PET-OMat-S (machine-learned potential) run on InZnMg14 (Amm2) finished: softest optical mode frequency at q = 0 (negative if unstable) = 58.18 cm^-1
PBEsol run on alpha-AlH3, -0.8% biaxial strain parallel to (0001) (remark: without LO-TO splitting) finished: maximum zone-center phonon frequency (no LO-TO splitting) = 1934 cm^-1